CuLiO$_{2}$ (C2/m) was studied in HSEsol, where its volume equals 9 Å3/atom.
Within r²SCAN, Ga$_{3}$ScO$_{6}$ (P2$_{1}$/m) is found to have a magnetic moment per atom of 0.0 μB/atom.
Be$_{13}$C$_{5}$N$_{2}$ (Pnma) was studied in r²SCAN, where its ΔH$_{f}$ equals -0.5 eV atom⁻¹.
NaSn$_{2}$O$_{6}$H$_{3}$ (Cm) was studied in HSE06, where its computed bandgap energy equals 4.5 eV.
Within r²SCAN, Tc$_{6}$W$_{42}$Si$_{11}$ (Pmm2) is found to have a magnetic moment per atom of 0.0 μB/atom.
Hf$_{3}$CN (R3m) was studied in r²SCAN, where its shear modulus μ equals 108 GPa and its elastic modulus (E) equals 273 GPa.
Within r²SCAN, against HSE06's band edges, Be on the Al site (Be$_{\mathrm{Al}}$) in AlGaZnGeN$_{4}$ (I$\bar{4}$) is found to have an acceptor level position above E$_{v}$ of 0.64 eV and a depth of the deepest CTL from the closest band edge of 0.64 eV.
A (11$\bar{2}$0)-oriented surface of GaNi$_{3}$Mg$_{2}$ (R$\bar{3}$m) (spin-restricted) was studied in r²SCAN, where its surface energy σ equals 1.7 J/m^2.